When a free-standing (111) film of 3 cation layers cut from polar orthorhombic (Pca21) Hf0.5Zr0.5O2 (polar axis c, Hf and Zr in alternate planes, bare) is calculated with r2SCAN+rVV10 (remark: not checked against measurements; includes the effect of the field from its faces' net charge), the surface excess energy per unit area relative to the parent crystal, averaged over both sides is 1.593 J m-2 and the energy with respect to the bulk monoclinic (P21/c) phase is 790.8 meV per cation. We ran PBEsol on r2SCAN+rVV10 geometries on a free-standing (101) film of 5 cation layers cut from polar orthorhombic (Pmn21) HfO2 (indexed on a 3.4 × 5.1 × 3.8 Å cell, bare, faces named by its polarization as cut) (remark: not checked against measurements; the film left that phase as it relaxed, and what it became depends on the search) and found that its surface excess energy per unit area relative to the parent crystal, averaged over both sides is 1.425 J m-2, its energy with respect to the bulk monoclinic (P21/c) phase is 580.0 meV per cation and its E$_{vac}$ at the face with positive polarisation charge referenced to E$_{vac}$ at the face with negative polarisation charge is -0.04 eV.